- Mg6S4TeSe (No. 1): r²SCAN mean electron effective mass 0.26 m_e
- LiTlCl4 (No. 12), two-dimensional (2D) nanosheet, 3 layers: r2SCAN+D4 mean electron effective mass 0.52 m_e
- W3SeS4Te (Cm): r2SCAN+D3(BJ) (remark: doubtful) mean electron effective mass 0.53 m_e
- Na4H4Cl5F3 (No. 8): DFT-LDA mean electron effective mass 0.47 m_e
- BeZnTe2 (No. 8): DFT-LDA (remark: doubtful) mean electron effective mass 0.28 m_e
- Cs3ClBr2 (No. 164): r²SCAN mean electron effective mass 0.40 m_e
- BZrN2Cl (No. 119): GGA-PBEsol mean electron effective mass 1.16 m_e
- Ca3Nb2O8 (C2/m): GGA-PBEsol mean electron effective mass 0.59 m_e
- MgSiPAs (I212121): MN12-SX mean electron effective mass 0.36 m_e
- CsTl2NbTe3Se (No. 8): r²SCAN (remark: doubtful) mean electron effective mass 0.79 m_e
- BaOsCoO6 (No. 149): r²SCAN mean electron effective mass 1.59 m_e
- CdTaNbO6 (Cm): r²SCAN (remark: doubtful) mean electron effective mass 2.81 m_e
- In4Al3GaS6Se2, two-dimensional (2D) nanosheet: GGA-PBEsol mean electron effective mass 0.33 m_e
- SnGeS3 (No. 14): rev-vdW-DF2 mean electron effective mass 0.83 m_e
- Pb5SnSe6 (Amm2), sheet, 1 layer: r2SCAN+rVV10 (remark: doubtful) mean electron effective mass 0.13 m_e
- Cs4H2FBr (Pmmm): rMS-RPBEl mean electron effective mass 0.70 m_e